Computed values

[r2SCAN+rVV10] Cu2O(100) with 5.6 bridging OH per nm² (a model of copper's native oxide), reaction MoCl5 → MoCl4* + Cl*, 1.43 nm² cell (remark: this method missed its lab check on barriers; a lower path may exist; a spin crossing wasn't calculated; an electron probably moves on adsorption; includes a rearrangement of the surface): E_a from the adsorbed state = 0.65 eV